According to r2SCAN meta-GGA, orthorhombic VMo11 in Immm, #71 has an elastic tensor component C44 of 102 GPa, an elastic tensor component C55 of 165 GPa and an elastic tensor component C66 of 101 GPa. At the r2SCAN meta-GGA level, cubic Co8FeS8 in Fm-3m, #225 shows a Bader volume averaged over Co sites of 10.3 Å3, a Bader volume averaged over Fe sites of 9.7 Å3 and a Bader volume averaged over S sites of 16.9 Å3. At the r²SCAN+rVV10 level, Rb2PoBr2Cl4 in I4/m shows a principal component of the electric field gradient at the bromine site of 30.4 ×10²¹ V/m², an EFG asymmetry parameter η at the Br site of 0.00, an absolute value of the nuclear quadrupole coupling constant of bromine of 227 MHz, a highest ν_NQR(Br) of 114 MHz, a principal component of the electric field gradient at the chlorine site of 14.1 ×10²¹ V/m² and an EFG asymmetry parameter η at the Cl site of 0.05. According to r2SCAN meta-GGA, delta-WC has an ε1 at 633 nm of 19 and an imaginary part of the relative permittivity at 633 nm of 10. At the r²SCAN+rVV10 level, monoclinic PdPaI6 in C2/m, #12 shows a mean atomic volume of 38.6 Å^3/atom. According to r2SCAN meta-GGA, orthorhombic Ir2TiSi in Cmcm, #63 has a Drude plasma frequency of 2.94 eV, an rms Fermi velocity ⟨v_F²⟩^(1/2) of 3.77 ×10⁵ m/s, a figure of merit ρ0λ of 22.4 ×10⁻¹⁶ Ω m², a lowest plasma frequency ωp of 1.24 eV, a max. plasma freq. of 4.60 eV and a ρλ product along the best axis of 9.33 ×10⁻¹⁶ Ω m². At the r2SCAN meta-GGA level, Ca2SnS3 in P-3m1 shows a formation energy relative to the convex hull of 63 meV/atom, a cohesive energy per atom of 4.46 eV per atom, a D_calc of 3.42 g/cm³ and a formation energy E_f calculated with spin–orbit coupling (SOC) of -1.735 eV per atom. At the r²SCAN with spin–orbit coupling level, monoclinic LiN3 in C2/m, #12 shows a spin splitting of the valence band of 0.00 meV, a valence-band spin-splitting strength αv of 0.00 eV Å, a spin splitting of the conduction band of 0.00 meV and a conduction-band spin-splitting constant α of 0.00 eV Å.